At the r2SCAN meta-GGA level, C15 LaPt2 shows an energy of formation of -1.16 eV/atom.

According to r2SCAN meta-GGA, cubic Ba4LaZr3O12 (Im-3m) has an energy of formation of -3.35 eV/atom.